At the PBEsol level, TaNiSi4 (R-3m, no. 166) shows a bulk modulus B0 of 162 GPa.
At the SevenNet-l3i5 (machine-learned potential) level, Ce2Co2Si5Ge (Amm2, no. 38) shows a bulk modulus B0 of 126 GPa.
According to rVV10, Y2In2Se3S3 (Cm, no. 8) has a bulk modulus B0 of 38 GPa.
At the rVV10 level, Hf3PtSe8 (P-3m1) shows a bulk modulus B0 of 38 GPa.
At the PET-OMAD-S (machine-learned potential) level, AgCu2Pt (P-6m2, no. 187) shows a bulk modulus B0 of 163 GPa.
At the PBEsol level, Sc3YAl2N6 (P-3m1, no. 164) shows a bulk modulus B0 of 213 GPa.
According to PBEsol, Co2SnPb3 (Fmm2) has a bulk modulus B0 of 95 GPa.
At the PBEsol level, Zr2WGe2Si4 (C222, no. 21) shows a bulk modulus B0 of 159 GPa.
At the PET-MAD-S 1.6 (machine-learned potential) level, Ca2CuInS4 (I-42m) shows a bulk modulus B0 of 52 GPa.
At the SevenNet-0 (machine-learned potential) level, Sc2TiRuAl2 (I4mm, no. 107) (remark: doubtful: it relaxed to a cell whose proportions differ from the given one's by over 8%) shows a bulk modulus B0 of 96 GPa.
According to PET-OMat-S (machine-learned potential), WRuAl2 (P4/mmm, no. 123) has a bulk modulus B0 of 184 GPa.
According to r²SCAN, Cu5As (Cmmm, no. 65) has a bulk modulus B0 of 144 GPa.